Simulation summary

Formula; System; Theory; Remark; Result
slab model of the monoclinic Hf0.5Zr0.5O2 (101) surface (P21/c, free-standing, 8 cation layers); alternating planes of hafnium and zirconium, uptake of 3 H2O per 41 Å² cell on each face; r2SCAN+rVV10; "the same calculation in HSE06 missed its lab check; sensitive to the arrangement of H; the k-mesh can miss a band edge"; depth of the bulk valence band maximum below the average of the two surface vacuum levels 6.11 eV
slab model of the monoclinic ZrO2 (-111) surface (P21/c, free-standing, 6 cation layers); bare, doped with 1 La for Zr and 1 F for O per 44 Å² cell, dopants in the middle layers; one-shot HSE06 on r2SCAN+rVV10 orbitals and geometries; "not checked against measurements; the k-mesh can miss a band edge"; "ionization energy of the surface with the higher vacuum level 7.58 eV; ionisation energy on the lower-vacuum-level side 7.20 eV; EA (higher-vacuum-level surface) 2.84 eV; electron affinity relative to the lower of the film's two vacuum levels 2.46 eV; calculated electronic band gap (counting any surface states) 4.74 eV"